Calculated properties

| compound | space group | system | functional | remark | result | observed |
|---|---|---|---|---|---|---|
| indium fluoride (InF₃) | P-3m1, No. 164 | - | PBEsol | without LO-TO splitting | highest zone-center phonon 537 cm⁻¹ | - |
| AlScN₂ | P4/mmm, No. 123 | (110)-plane biaxial strain: -1.6% | PBEsol | - | lattice constant a 3.028 Å; lattice constant c 4.246 Å; density 4.265 g/cm³; mean distance to the nearest neighbour 2.113 Å; shortest distance from Sc to its first shell of neighbours 2.113 Å; longest distance from Sc to its first shell of neighbours 2.169 Å | - |
| AlCoMnNb | F-43m, No. 216 | - | MACE-MPA-0 (machine-learned potential) | - | lowest optical phonon at the zone centre (negative if imaginary) 210.9 cm⁻¹ | - |
| Ti₂HfSiO₈ | Pmmm, No. 47 | P = 2.5 GPa | PBEsol | - | electron effective mass 0.91 electron masses | - |
| ZnMg₃SeTe₃ | R3m, No. 160 | - | AM05 | - | theoretical band gap 1.95 eV | - |
| In₃N₂As | P3m1, No. 156 | - | PBE | - | resistivity times mean free path, ρλ (along c) 88.42 10⁻¹⁶ Ω m² | - |
| CdPbO2 | P21/m | - | mBJ | - | hole mass (harmonic mean over directions) 1.200 m_e | - |
| Se₃Cl₂ | P2₁/c, No. 14 | - | PBE+D3(BJ) | - | volume 25.8 Å³ per atom | - |
| AlCoRuTa | P4mm, No. 99 | - | PBE | without LO-TO splitting | highest zone-center phonon 365 cm⁻¹ | - |
| ZnCuMn₂ | P4/mmm, No. 123 | - | SevenNet-0 (machine-learned potential) | - | formation energy 0.14 eV per atom | - |
| Zr4C3N | R-3m | -0.75% biaxial strain in the (0001) plane | PBEsol | - | lattice constant a 3.261 Å; lattice constant c 32.26 Å; density 6.958 g/cm³; mean distance to the nearest neighbour 2.292 Å; shortest distance from C to its first shell of neighbours 2.271 Å; longest distance from C to its first shell of neighbours 2.350 Å | - |
| AgInI2 | I4/mcm | +2% biaxial strain in the (110) plane | PBEsol | without LO-TO splitting | highest zone-center phonon 136 cm⁻¹ | - |
| niobium disulfide (NbS₂) | - | 2D slab | PBE | - | work function 5.34 eV | - |
| YSc3InN5 | Cm | +2.4% uniaxial strain along [010] | LDA | - | electron effective mass 0.41 electron masses | - |
| Pb2GaSbO6 | P4/mmm | - | r²SCAN | - | elastic constant C33 253.3 GPa; elastic constant C44 92.42 GPa; Poisson's ratio (Hill average) 0.263; longitudinal speed of sound in a polycrystal 5.656 km/s; transverse speed of sound in a polycrystal 3.207 km/s; elastic Debye temperature 457.1 K | - |
| Mn₂Nb | P6₃/mmc, No. 194 | ferromagnetic order | r²SCAN | - | density of states within about 0.4 eV of the Fermi level 0.854 states/eV per atom; spin polarisation near the Fermi level 32.83 %; largest spin moment on one atom 2.201 μB | - |
| VSe | Cmcm | - | PBE+D3(BJ)-ATM | - | formation energy -0.61 eV per atom | - |
| Mg₂SSe | P-4m2, No. 115 | - | PBEsol | - | lowest optical phonon at the zone centre (negative if imaginary) 96.79 cm⁻¹; mean electronic relative permittivity 4.463; long-wavelength refractive index (mean over directions) 2.113; birefringence (extraordinary less ordinary index) 0.002 | - |
| In₂Sc₂YN₅ | R-3m, No. 166 | - | MACE-MPA-0 (machine-learned potential) | - | lowest optical phonon at the zone centre (negative if imaginary) 66.13 cm⁻¹ | - |
| RuK₂Cl₃Br₃ | R3m, No. 160 | (0001)-plane biaxial strain: +2% | PBE | - | strain normal to the (0001) plane -1.407 % | - |
| zinc chloride (ZnCl₂) | R-3m, No. 166 | - | r2SCAN+D3(BJ)-ATM | - | lowest optical phonon at the zone centre (negative if imaginary) 127.7 cm⁻¹; mean electronic relative permittivity 3.345; long-wavelength refractive index (mean over directions) 1.829; birefringence (extraordinary less ordinary index) -0.179 | ZnCl2 (α, I-42d): refractive index 1.713 (at 589 nm, higher of two principal indices) |
| antimony trisulfide (Sb₂S₃) | Immm, No. 71 | - | PBEsol | - | density 5.133 g/cm³; mean distance to the nearest neighbour 2.710 Å; lattice constant a 3.687 Å; lattice constant b 5.484 Å; lattice constant c 21.74 Å; mean distance from the S site to its 6 nearest neighbours 2.831 Å | Sb2S3 (orthorhombic, Pnma): density 4.64 g/cm³ |
| Si₂GeO₆ | C2, No. 5 | (001)-plane biaxial strain: +3% | PBE | - | volume 14.3 Å³ per atom | - |
| Na2AgSbBr6 | Fm-3m | - | PBEsol | - | electron effective mass 0.26 electron masses | - |